Computed values

r²SCAN+rVV10 run on clean NiSi(010) surface (indexed in Pnma with b as the shortest axis), surface Si atom (bonded to 4 Ni and Si, and to Si of the adsorbate; 0.2 Å above the adsorbate-free surface's top heavy atom) beside reacted SiMe3Cl (split into C3H9Si (on Si) and Cl (on Si)), surface concentration Γ = 0.89 nm⁻² (remark: the thin slab distorts; the surface is metastable, as it has a lower form; other products may be lower) finished: shortest bond length Si-Ni = 2.28 Å, longest bond length Si-Ni = 2.47 Å, bond length Si-Si = 2.48 Å, bond length Si-Si (to the adsorbate) = 2.37 Å